| compound | symmetry | case | theory | result |
|---|---|---|---|---|
| WIn$_2$O$_6$(001) surface | No. 136 | thickness t = 9.6 Å | HSE | calculated E$_g$^dir 2.833 eV |
| GaFe$_3$ | - | (111)-oriented film, approximately 8 Å thick, with Pt on the outermost Fe sites | LDA | DOS within ~0.2 eV of E$_F$ 0.778 states/eV per atom; near-E$_F$ spin polarization -41.26 %; highest spin moment of any atom 2.566 μB |